DFT results

| crystal | case | theory | remark | incorporation energy of Zn from wurtzite ZnO, with monoclinic ZrO<sub>2</sub> as by-product [eV per Zn] | vacuum-level offset of the doped film minus that of the undoped film (dopant-side face relative to the opposite face) [eV] |
|---|---|---|---|---|---|
| free-standing ZrO<sub>2</sub> slab (parent phase: monoclinic P21/c, orientation: (001), cation layers: 6) | 2x1 cell, bare film, Zn-doped at 1 Zr sites with 1 O vacancy, cell area 54 Å², dopants in the 2nd cation layer | r2SCAN+rVV10 | not checked against measurements | 1.049 | -0.11 |